DFT results

When gaseous AlH2F (name: fluorodihydridoaluminium) is calculated with ωB97X-D3(BJ), the distance between the central Al atom and a coordinating H atom is 1.572 Å, the interatomic distance d(Al-F) is 1.656 Å, the θ(F–Al–H) is 117 degrees and the hydrogen–aluminum–hydrogen angle is 126 degrees.
When Nb2CAs MAX phase in P6_3/mmc, #194 (r2SCAN-optimized geometry) is calculated with r2SCAN with spin–orbit coupling + Boltzmann transport with a constant mean free path (remark: not checked against measurements), the three-axis average of the transverse orbital MR at a field-mean free path product of 100 T nm is 1.3 %, the three-axis average of the transverse orbital MR at a field-mean free path product of 1000 T nm is 37 %, the longitudinal orbital magnetoresistance Δρ/ρ at Bℓ = 100 T nm, averaged over three axes is 0.42 % and the longitudinal orbital magnetoresistance Δρ/ρ at Bℓ = 1000 T nm, averaged over three axes is 12 %.
When a suspended 0.55 nm diameter [10-10]-oriented nanowire of osmium (Os) in P6_3/mmc, #194 (8-atom repeat unit, axial transport at 300 K) is calculated with DFT (r2SCAN) (remark: not checked against measurements; magnetic here, unlike the bulk, perhaps spuriously; functionals differ widely on its moments; its moments gain little, and may vanish with more k-points; a lower magnetic state may have been missed), the Sharvin conductance at a Fermi-level offset of -0.2 eV is 3.52 G₀, the Sharvin conductance at a Fermi-level offset of -0.1 eV is 4.10 G₀, the Sharvin conductance at a Fermi-level offset of +0.1 eV is 4.83 G₀ and the Sharvin conductance at a Fermi-level offset of +0.2 eV is 4.41 G₀.
When gaseous WCp2 (name: bis(cyclopentadienyl)tungsten) is calculated with ωB97M-V//ωB97X-D3(BJ), the spin multiplicity of the lowest electronic state is 3.
When the gas-phase dissociation CoCl(OH) → CoCl + OH is calculated with r2SCAN-D4//ωB97X-D3(BJ) (remark: not checked against measurements), the BDE at 0 K is 4.17 eV.
We ran binary-encounter-Bethe (BEB) theory on Hartree-Fock orbitals with an ωB97M-V threshold on gaseous NiPr (name: isopropylnitrene) (remark: not checked against measurements) and found that its total ionisation cross section σ_ion for 100 eV electrons is 9.25 Å², its total ionisation cross section σ_ion for 200 eV electrons is 7.46 Å², its total ionisation cross section σ_ion for 500 eV electrons is 4.42 Å² and its total ionisation cross section σ_ion for 1000 eV electrons is 2.69 Å².
When an O atom (neighbours Ga at 1.83 Å (which has 4 O), Ga at 1.85 Å (3 O); 2.67 Å from the defect) at interstitial H (charge -1; as H on metal; nearest metals Ga at 1.5 Å, Ga at 2.7 Å, In at 2.8 Å, Ga at 3.0 Å and Ga at 3.0 Å) in amorphous InGaZnO_x (In/Ga/Zn molar ratio 1/2/1) is calculated with LAK on r2SCAN geometries (remark: such values missed their lab check; a learned potential made the glass; usually not the lowest form at this charge; includes a lasting rearrangement of the glass; the sign means little, as η is near 1), the NQCC C_Q for ¹⁷O is -4.39 MHz and the EFG asymmetry parameter η is 0.95.
We ran DFT (r2SCAN) on hexagonal SiC (4H, P6₃mc) with 3.0×10²¹ Ge atoms/cm³ occupying 6.25% of the C positions (neutral impurity under periodic boundary conditions, hexagonal-layer site surrounded by 4 Si, site-symmetry group 3m, cell held at the undoped r2SCAN lattice, without spin-orbit coupling) (remark: not checked against measurements; another form is close in energy, and other methods may prefer it; the valence band edge is ill-defined) and found that its computed mean energy of the second-lowest impurity band in the gap (above the valence band edge) is 0.77 eV, its computed bottom of the second-lowest impurity band in the gap (above the valence band edge) is -0.17 eV, its computed top of the second-lowest impurity band in the gap (above the valence band edge) is 1.51 eV, its filling of the second-lowest impurity band in the gap is 100 %, its share on Ge of the second-lowest impurity band in the gap is 35 % and its share on Ge's neighbors of the second-lowest impurity band in the gap is 28 %.
We ran LAK ΔSCF on r2SCAN geometries on an O atom (bonded to 1 Ti at 1.87 Å and 2 Hf at 2.18 to 2.20 Å; 2.8 Å from the defect's centre; 2.1 Å into the amorphous HfO2 from the electrode's outer plane) at Cl on N's site (in the electrode's outer plane) in a stack of amorphous HfO2 between TiN(001) electrodes with 5.2 more O per nm² (remark: atoms' shifts narrowly missed their lab check; one small model of the interface; the stack has a lower, rebuilt form; includes a wider rearrangement of the stack; atoms move off their sites; the oxide's binding energies are probably too high) and found that its O 1s core-level binding energy referenced to E_F and calibrated against one experimental peak is 530.21 eV.
We ran PBEsol on r2SCAN geometries on the Ni_Ti defect in titanium disilicide (TiSi2) in Fddd, #70 (remark: not checked against measurements) and found that its solution energy of Ni relative to bulk Ni and bulk Ti is 2.08 eV.
When the CCH2CH2CCCHCHC* + O* → CCHCH2CCCHCHC* + OH* step on the (0001) surface of Ru is calculated with r2SCAN+rVV10//rev-vdW-DF2 (remark: not checked against measurements), the reaction energy E_rxn, non-interacting separate adsorbates is 0.60 eV.
We ran DD-r2SCAN on the V_Si defect in 3C-carborundum in F-43m, #216 (total magnetic moment 1 μB for q = +1 and 0 μB for q = 0) (remark: the same atoms are lower as another defect; may be a broken-symmetry spin state; the spin is unsure; from an extrapolated curve; such barriers missed their lab check, and real ones can be far lower) and found that its classical hole capture barrier at charge 0 from the configuration coordinate diagram is 0.01 eV and its activation barrier for capture of a hole at charge 0, Marcus model is 0.02 eV.
When an O atom (bonded to 2 Ga and 2 Zn; 2.88 Å from the defect) at an O vacancy holding one H (charge +1; as H on metal; the missing O was bonded to 2 Ga and 1 Zn; nearest metals Ga at 1.8 Å, Zn at 2.0 Å, Ga at 2.5 Å, Zn at 3.1 Å and Ga at 3.3 Å) in amorphous ternary oxide containing gallium and zinc in a mole ratio of 2 to 1 is calculated with DFT (r2SCAN) (remark: not checked against measurements; a learned potential made the glass; without the cell's charged background, about 0.2 eV higher per unit of positive charge; with the core hole its sign may differ), the initial-state ΔBE(O 1s) vs. the O mean in the defect-free film is 0.59 eV and the initial-state ΔBE(O 1s) vs. the same atom without the defect is 0.27 eV.
We ran HSE06 on r2SCAN+rVV10 geometries on an m-HfO2 (011) slab in vacuum (P21/c, 8 cation layers) (without adsorbed species) (remark: not checked against measurements; the k-mesh can miss a band edge) and found that its electron affinity from the bulk CBM, averaged over both surfaces is 1.37 eV.
We ran rev-vdW-DF2 on a supported Ru_3 cluster on bare GaN(10-10) (without surface reaction) (remark: the same calculation in r2SCAN+rVV10 missed its lab check; the flat form isn't level) and found that its energy of the heaped or upright form less the flat-lying form is 0.59 eV.
We ran r2SCAN ΔSCF on an In atom (with a share of the trapped electrons; neighbours O at 2.12, 2.13, 2.27, 2.48 and 2.52 Å; nearest metal In at 2.98 Å; 3.8 Å from the defect) at interstitial H (charge -1; as a hydroxyl; nearest metals In at 2.6 Å, In at 2.8 Å, In at 2.8 Å, In at 2.9 Å and Ga at 3.0 Å) in amorphous ternary oxide containing indium and gallium in a mole ratio of 3 to 1 (remark: not checked against measurements; a learned potential made the glass; the structure isn't a minimum in HSE06; it may ionize in a larger cell; metals trap two of the electrons, and in HSE06 such forms are almost never as stable as charge +1; includes a lasting rearrangement of the glass; without the cell's charged background, about 0.2 eV higher per unit of positive charge) and found that its In 3d binding energy relative to the average for indium in the defect-free film is -0.25 eV.
When the gas-phase ion-pair formation e⁻ + TiCl3(acac) → TiCl2(acac)⁺ + Cl⁻ + e⁻ (acac: acetylacetonato) is calculated with B2GP-PLYP-D3(BJ)//ωB97X-D3(BJ) (remark: not checked against measurements), the thermochemical threshold at 0 K is 6.42 eV.
We ran DFT-PBEsol on Cu substituting for Al at the asymmetric 31° grain boundary (-5 -3 4)/(-3 2 1) in θ-CuAl2 (lowest arrangement found, 1.81 antisite atoms per nm²) (remark: not checked against measurements) and found that its mean energy change per antisite atom on segregation from a substitutional site in bulk CuAl2 (negative if bound) is -0.63 eV.
We ran r2SCAN+rVV10 on a full inhibitor layer of (diethylamino)trimethylsilane (bound by SiMe3(NEt2) → SiC7H18N* + ½ H2) on clean Cu(111) (supercell area 1.48 nm², surface density 1.3 molecules per nm²) (remark: the full layer is unfavourable at 200 °C and 100 Pa; this layer may not form) and found that its mean surface-adsorbate C-Cu bond length is 2.19 Å, its average Bader charge on each molecule's largest adsorbed fragment is 0.23 e and its μ_cell(inhibited) − μ_cell(uninhibited), positive for the positive end outward is 1.61 e Å.
We ran transition-state theory on rev-vdW-DF2//r2SCAN+rVV10 (no better than guessing on published processes) on the initial uptake of bis(ethylcyclopentadienyl)ruthenium with no inhibitor on bare W(110) vs. methylated amorphous SiO2 standing in for SiOCH, σ(Si-CH3) = 2.8 nm⁻², σ(OH) = 1.4 nm⁻² (P_prec = 10 Pa) (remark: this method missed its lab check on sticking probabilities; first steps on ideal surfaces, not a film's selectivity; one patch of a glass that a learned potential made; the limits are for a further step that takes 1 s or no time; the slab may have a lower form; this approach missed its lab check on selectivity; uptake on SiOCH may be too high; uptake on W(110) may be too high) and found that its lower bound on log10 of the ratio of uptake rates, W(110) to SiOCH, at 150 °C is 19.1 and its upper limit of the common logarithm of the uptake rate on W(110) divided by that on SiOCH, 150 °C is 22.0.
When one impact of a neutral 25 eV Ar atom on bare Mo(110) (incident along the normal, on a line that passes 1.56 Å from Mo at the top and 1.68 Å from Mo at the top, slab at 0 K, at the moment of the greatest force on the projectile) is calculated with PBEsol on r2SCAN geometries (remark: not checked against measurements; one trajectory, not a mean), the potential energy referenced to the undisturbed surface and a distant projectile is 12.93 eV.
We ran DFT-PBEsol on orthorhombic Pca2₁ Hf0.5Zr0.5O2 (Hf16Zr16O64 SQS supercell, one configuration, matched to the polar phase's (001) plane at +1% biaxial strain, own lowest-energy orientation) (remark: not checked against measurements) and found that its shortest pseudocubic lattice parameter is 5.006 Å, its b_pc (a_pc ≤ b_pc ≤ c_pc) is 5.085 Å and its longest pseudocubic lattice parameter is 5.295 Å.
When substitutional aluminum on an tantalum site in a-Ta39Al14N47 (site-averaged) is calculated with PBEsol on r2SCAN geometries (remark: not checked against measurements; a learned potential made the glass), the substitution energy relative to bulk Al and bulk Ta is 0.95 eV.
When the aqueous reaction HF + Si(OH)3(CH2CH2SiH3) → SiH3(CH2CH3) + SiF(OH)3 (undissociated molecules at 1 mol/L in pure water, no explicit solvent) is calculated with ωB97M-V/SMD//B3LYP-D4 (remark: checked against only a few measurements; the continuum hydrates HF too weakly), the free energy of reaction ΔG_r (T = 25 °C) is -142.5 kJ/mol and the electronic energy change of the reaction is -135.1 kJ/mol.
When disorder due to antisite defects in HfAl in Cmcm, #63 (S_LRO = 0.00, versus 1 for the ordered crystal and 0 for random site occupancy) is calculated with LDA on PBEsol geometries (remark: the lattice partly rebuilt itself on relaxing; a cell changed shape, which a film might not allow), the Fermi-level DOS per atom is 0.68 states/(eV atom) and the E − E_perfect per atom is 0.186 eV/atom.
We ran LC-ωPBE-D3(BJ)/SMD//B3LYP-D4 on the aqueous cleavage of the Si-H bond of SiH(SiH3)2-H (a cluster model of silicon) by HF with acetic acid (3 additional explicit water molecules, 1 M preassociated etchant, associative pathway) (remark: this method missed its lab check; in ωB97M-V/SMD it lies below a neighboring minimum, so is no barrier from that side) and found that its first transition-state Gibbs energy referenced to infinitely separated reactants (silicon–fluorine bond formation and 3 hydrogen transfers, 25 °C) is 81.0 kJ/mol and its free-energy change at 25 °C on going from the separated reactants to the second transition state (in which Si–H breaks and 2 H transfers occur) is 81.0 kJ/mol.
When a Zn atom (bonded to 4 O; 2.95 Å from the defect) at interstitial H (charge -1; as a hydroxyl; nearest metals Zn at 2.4 Å, Zn at 2.5 Å, In at 2.6 Å, Zn at 3.0 Å and Ga at 3.4 Å) in am-InGaZnO4 is calculated with HSE06 on r2SCAN geometries (remark: such values missed their lab check; a learned potential made the glass; metals trap two of the electrons, and in HSE06 such forms are almost never as stable as charge +1), the electric quadrupole interaction constant C_Q(⁶⁷Zn) is 32.4 MHz.
We ran RPBE//r2SCAN+rVV10 on a rearranged model of OH-containing a-Al2O3 with HCl adsorbed at an areal density of 7.2 nm⁻² (1.11 nm^2 surface supercell) (remark: a rebuilt layer, which a real surface needn't reach; one patch of a glass that a learned potential made) and found that its ΔE_vac vs. the unmodified surface (referenced to the potential deep in the slab) is 1.80 eV.
When interstitial C diffusion in rock-salt magnesium monoxide (path: the lowest for long-range travel, charge 0) is calculated with hybrid DFT (HSE06) (remark: the supercell may bias an open shell's anisotropy; not checked against measurements), the minimum ∂E_m/∂ε_biax over orientations, (001) plane, tensile strain positive is -168 meV/%, the strain derivative of the migration barrier for biaxial strain in the (001) plane (tensile positive), maximum over orientations is 70 meV/%, the lower limit over orientations of the slope of hopping barrier versus tensile strain, uniaxial loading along [110] is -127 meV/% and the max. dE_m/dε over orientations (uniaxial stress ∥ [110], tensile ε > 0) is 33 meV/%.
When interstitial H in a non-crystalline In-Ga-Zn mixed oxide (In:Ga:Zn = 2:2:1 by moles of metal) (sample #7, 168 atoms) is calculated with HSE06 (relaxed in HSE06) (remark: a learned potential made the glass; the activation energy is too high, to judge by measurements), the migration energy for long-range transport measured from the global-minimum site, charge state +1 is 1.32 eV.
We ran transition-state theory on optB88-vdW//r2SCAN+rVV10 on the reaction O-H* + MoOF4 → O-MoOF3* + HF on Cu2O(100) surface bearing 5.6 bridging OH groups per nm², representing the native oxide of copper (cell footprint 1.43 nm², gas pressure set to 10 Pa) (remark: r2SCAN+rVV10 missed its lab check on sticking probabilities; a lower path may exist; an electron probably moves on adsorption) and found that its log10 of the net rate per site in s⁻¹ at 150 °C, ignoring competing reactions is 4.0, its log10 of the net rate per site in s⁻¹ at 250 °C, ignoring competing reactions is 4.2, its log10 of the net rate per site in s⁻¹ at 350 °C, ignoring competing reactions is 4.2 and its log10 of the net rate per site in s⁻¹ at 450 °C, ignoring competing reactions is 4.1.
When As substituting for Rh at the unstable stacking fault for 1/6[11-2] slip on (111) in elemental rhodium (Rh) in Fm-3m, #225 is calculated with DFT (r2SCAN), the net atomic charge of As from Bader analysis, site nearest the fault plane is 0.11 e, the nearest-neighbor distance of As on the site nearest the fault plane is 2.609 Å, the net atomic charge of As from Bader analysis, far from the fault is 0.12 e, the distance between As and its closest neighboring atom, far from the fault is 2.683 Å and the defect relaxation volume away from the fault, in the bulk-like region is 0.9 Å3.